Computed values

Within PBEsol on r2SCAN geometries, vacancy-mediated migration of Zr in cubic PtAl2 (space group Fm-3m) (on Al's site, paired with a vacancy of Al) (remark: the same calculation in r2SCAN missed its lab check) is found to have an E_a for diffusion at constant c_v of 0.76 eV.
Os migration by the vacancy mechanism in MoP (space group P-6m2) (on Mo's site, paired with a vacancy of Mo) was studied in r2SCAN (remark: this method missed its lab check; a structure wasn't relaxed in its final electronic state), where its E_a for diffusion at constant c_v equals 3.72 eV.
Vacancy-mediated migration of Zr in cubic Ni3Si (space group Pm-3m) (on Ni's site, paired with a vacancy of Ni) was studied in PBEsol on r2SCAN geometries (remark: the same calculation in r2SCAN missed its lab check), where its E_a for diffusion at constant c_v equals 0.67 eV.
Within PBEsol on r2SCAN geometries, vacancy-mediated migration of Rh in cubic ZrC (space group Fm-3m) (on Zr's site, paired with a vacancy of Zr) (remark: the same calculation in r2SCAN missed its lab check; a lower path may be missing) is found to have an E_a for diffusion at constant c_v of 3.29 eV.
Vacancy-mediated migration of Au in hexagonal V2AlC (space group P6_3/mmc) (on Al's site, paired with a vacancy of Al) was studied in RPBE on r2SCAN geometries (remark: the same calculation in r2SCAN missed its lab check), where its E_a for diffusion at constant c_v equals 0.70 eV.
Mg migration by the vacancy mechanism in Ti2AlN (space group P63/mmc) (on Al's site, paired with a vacancy of Al) was studied in r2SCAN (remark: this method missed its lab check), where its E_a for diffusion at constant c_v equals 0.85 eV.
Fe migration by the vacancy mechanism in MoC (space group P-6m2) (on C's site, paired with a vacancy of C) was studied in RPBE on r2SCAN geometries (remark: the same calculation in r2SCAN missed its lab check; a lower path may be missing), where its E_a for diffusion at constant c_v equals 2.11 eV.
Within RPBE on r2SCAN geometries, vacancy-mediated migration of Mg in trigonal Ta2C (space group P-3m1) (on Ta's site, paired with a vacancy of Ta) (remark: the same calculation in r2SCAN missed its lab check) is found to have an E_a for diffusion at constant c_v of 2.84 eV.